First-principles data

| Crystal | Symmetry | Case | Method | Result |
|---|---|---|---|---|
| AuZn₂InSb₈ | P2₁ | - | r2SCAN | volume 33 Å³ per atom |
| Mo2Tc | P-3m1 | (10-11) surface | r2SCAN+rVV10 | work function 4.2 eV |